Simulation summary

[LAK on r²SCAN geometries] amorphous In-Ga-Zn oxide (In:Ga:Zn = 4:2:3), O atom (bonded to 2 In and 1 Zn; 3.11 Å from the defect) at an O vacancy holding two H (charge 0; as two H on metals; the missing O was bonded to 4 In; nearest metals In at 2.1 Å, In at 2.2 Å, In at 2.6 Å, In at 2.6 Å and In at 3.3 Å) (remark: such values missed their lab check; a learned potential made the glass): ¹⁷O quadrupole coupling constant (C_Q) = 5.18 MHz
[r²SCAN-D4//ωB97X-D3(BJ)] gaseous Nb(OEt)3, name: triethoxoniobium (remark: not checked against measurements; the ion is at best metastable): EA_adiab = 0.19 eV, vertical detachment energy of the anion = 0.30 eV
[DFT (r2SCAN)] amorphous InGaZnO4, Zn atom (bonded to 4 O; 3.80 Å from the defect) at an O vacancy holding one H (charge -1; as H on metal; the missing O was bonded to 1 Ga and 2 Zn; nearest metals Ga at 1.7 Å, Zn at 1.9 Å, Zn at 2.1 Å, Ga at 3.2 Å and Ga at 3.6 Å) (remark: such values missed their lab check; a learned potential made the glass; it may ionize in a larger cell; metals trap two of the electrons, and in HSE06 such forms are almost never as stable as charge +1): C_Q(⁶⁷Zn) = -16.0 MHz, asymmetry parameter of the nuclear quadrupole interaction = 0.15
[r²SCAN+rVV10] H-terminated Si(111) with one H per top-layer Si atom, etch step (*Si)SiBr3 + HF(g) + H2O(g) → *SiH + H2O(g) + SiBr3F(g) (HF breaking the last Si-Si back bond, with H2O as the proton's relay), 1.15 nm² cell: ΔZPE of co-adsorption of both reactants, pre-reaction = 0.15 eV, ZPE(separated products) − ZPE(separated reactants) = 0.02 eV
[optB88-vdW//rev-vdW-DF2] reaction NH3* → NH2* + H* on Ru(0001) precovered with 1.3 chd per nm², 1.59 nm² cell, chd: 1,3-cyclohexadiene (remark: the same calculation in rev-vdW-DF2 missed its lab check on clean surfaces' barriers; the search may have missed a lower arrangement of the layer; any barrier to entering the layer is left out): transition-state energy referenced to the vapor-phase reactant = 0.22 eV
[DFT-PBEsol] monoclinic HfO2 (P2_1/c), migration of the F_O–V_O pair, path: the lowest for long-range travel within one plane, charge +3 (remark: the pair may not be bound; a rival form or path lies close; not checked against measurements): ΔVm (> 0 if the migration barrier rises under compression) = -2.7 Å^3, biaxial strain sensitivity of the activation energy for migration, (001) plane, tension positive = 16 meV/%, strain derivative of the migration barrier for uniaxial stress along [100] (tensile strain positive) = 3 meV/%
[r²SCAN on HSE06 geometries] α-quartz SiO2 (P3221), P on O's site, charge 0, spin 1/2, about C1 symmetry, nucleus: Si with 3 O at 1.61 to 1.62 Å and 1 P at 2.17 Å, 2.17 Å from the atom with the most spin, mean of 2 alike (remark: the isotropic part lacks core polarization): isotropic HFCC of ²⁹Si = 31.2 MHz, anisotropic HF interaction constant b for ²⁹Si (defined by A∥ = a + 2b) = -1.07 MHz
[DFT-PBEsol] Ni at the Σ9 symmetric tilt boundary with GB plane (114) and tilt axis [1-10] in bcc Mo, one solute atom per 0.84 nm² (remark: only its sign in r2SCAN was checked against measurements): solute-induced change in the work of separation per solute atom in the Rice-Wang model, lowest-energy site on either fracture surface (negative = embrittling) = -0.03 eV
[optB88-vdW//r²SCAN+rVV10] bare Co(0001) surface, reaction MoOF4 → MoF4* + O*, 0.84 nm² cell (remark: r2SCAN+rVV10 missed its lab check on barriers; a higher saddle may lie on the way; a lower path may exist; a structure isn't fully relaxed): TS energy relative to separated reactants = -0.50 eV
[hybrid DFT (HSE06)] wurtzite CdSe (P63mc), interstitial Cr (remark: a lower state may be missing; spin-orbit coupling matters here, and is left out; less sure for a partly filled d or f shell; this method missed its lab check): (2+/+) level relative to the valence band maximum = 0.87 eV, (2+/+) level's depth below the conduction band minimum = 0.72 eV
[LAK] ZrNiSb (Pnma), r2SCAN structure, axes b < a < c: Fermi velocity averaged over the Fermi surface = 3.56 ×10⁵ m/s